First-principles data

formula  space group  theory  vibrational free energy F_vib at T = 50 K [meV atom⁻¹]  vibrational free energy F_vib at T = 100 K [meV atom⁻¹]  vibrational free energy F_vib at T = 200 K [meV atom⁻¹]  vibrational free energy F_vib at T = 298 K [meV atom⁻¹]  vibrational free energy F_vib at T = 600 K [meV atom⁻¹]  vibrational free energy F_vib at T = 1000 K [meV atom⁻¹]
Sc3As2  Pnma  r2SCAN meta-GGA  34  32  16  -10  -134  -356
Zn2MoO4(TeO3)  P21  r2SCAN meta-GGA  65  62  49  29  -69  -255
Bi2SiO5  C2/c  r2SCAN meta-GGA  65  62  48  26  -76  -267
K3Au3Sb2  R-3m  r2SCAN+rVV10  15  5  -29  -75  -261  -568